Simulation summary

gillespite II (BaFeSi4O10) by r2SCAN+U => Ba-projected ⟨ωph⟩ 90 cm⁻¹, Fe-projected ⟨ωph⟩ 211 cm⁻¹, Si-projected ⟨ωph⟩ 603 cm⁻¹, O-projected ⟨ωph⟩ 504 cm⁻¹
Co5PtS8 in F-43m by r2SCAN => Co-projected ⟨ωph⟩ 226 cm⁻¹, Pt-projected ⟨ωph⟩ 103 cm⁻¹, S-projected ⟨ωph⟩ 297 cm⁻¹
monoclinic AgGe2As3 in Cc by r2SCAN => Ag-projected ⟨ωph⟩ 96 cm⁻¹, Ge-projected ⟨ωph⟩ 176 cm⁻¹, As-projected ⟨ωph⟩ 169 cm⁻¹
double perovskite Ca2ScOsO6 by r2SCAN => Ca-projected ⟨ωph⟩ 205 cm⁻¹, Sc-projected ⟨ωph⟩ 294 cm⁻¹, Os-projected ⟨ωph⟩ 199 cm⁻¹, O-projected ⟨ωph⟩ 425 cm⁻¹